Computed values

Mn3Rh2Se8 (C2/m); r2SCAN meta-GGA; spacing between the uppermost valence band and the next one of like spin 0.10 eV
RbSe4Tl2U (P2/m); r2SCAN+rVV10; spacing between the uppermost valence band and the next one of like spin 0.01 eV
Ba2N2S (C2/c); r2SCAN+rVV10; spacing between the uppermost valence band and the next one of like spin 0.15 eV
Bi2MoNpO8 (Cmmm); r2SCAN meta-GGA; spacing between the uppermost valence band and the next one of like spin 0.22 eV
C4Li3Ni2O12 (P1); r2SCAN+U; spacing between the uppermost valence band and the next one of like spin 0.69 eV
CrO6PoSc (P-31c); r2SCAN meta-GGA; spacing between the uppermost valence band and the next one of like spin 0.00 eV
F6LiRaV (C2); r2SCAN+U; spacing between the uppermost valence band and the next one of like spin 0.00 eV
Rb3Mo2Cl9 (P63/mmc); r2SCAN+U+rVV10; spacing between the uppermost valence band and the next one of like spin 0.00 eV
F6NaPuRb (P-31c); r2SCAN meta-GGA; spacing between the uppermost valence band and the next one of like spin 0.00 eV; energy distance to the opposite-spin VBM 2.75 eV
NiS3O9 (Cc); r2SCAN+U; spacing between the uppermost valence band and the next one of like spin 0.11 eV
Mo2O4Zn (P1); r2SCAN+U; spacing between the uppermost valence band and the next one of like spin 0.01 eV
Cl6LiNaW (P-31c); r2SCAN+U; spacing between the uppermost valence band and the next one of like spin 0.00 eV
Br4Cs2F2Nb (C2/m); r2SCAN+rVV10; spacing between the uppermost valence band and the next one of like spin 1.55 eV
FrMnMo2O8 (C2/m); r2SCAN+U; spacing between the uppermost valence band and the next one of like spin 0.94 eV
NaAg2CeBr6 (R3); r2SCAN+U; spacing between the uppermost valence band and the next one of like spin 0.00 eV; energy distance to the opposite-spin VBM 0.09 eV
CuLiPaS3 (P2_1/m); r2SCAN meta-GGA; spacing between the uppermost valence band and the next one of like spin 0.09 eV
Na6Co(SO4)4·4H2O (P-1); r2SCAN+U; spacing between the uppermost valence band and the next one of like spin 0.03 eV; energy distance to the opposite-spin VBM 0.05 eV
gadolinium orthoniobate (P2/c); r2SCAN meta-GGA; spacing between the uppermost valence band and the next one of like spin 0.12 eV
FeHLi2O8P2 (P2_1); r2SCAN+U; spacing between the uppermost valence band and the next one of like spin 0.06 eV
At6Cs2Np (Fm-3m); r2SCAN+rVV10; spacing between the uppermost valence band and the next one of like spin 0.00 eV
Br6K2RbU (R3); r2SCAN+U; spacing between the uppermost valence band and the next one of like spin 0.00 eV; energy distance to the opposite-spin VBM 2.56 eV
C3H8Cl5N2NaO2Os (P-1); r2SCAN+rVV10; spacing between the uppermost valence band and the next one of like spin 0.00 eV
NaSrCmWO6 (F-43m); r2SCAN meta-GGA; spacing between the uppermost valence band and the next one of like spin 0.00 eV
Ca2IrLi2O6 (C2/m); r2SCAN meta-GGA; spacing between the uppermost valence band and the next one of like spin 0.08 eV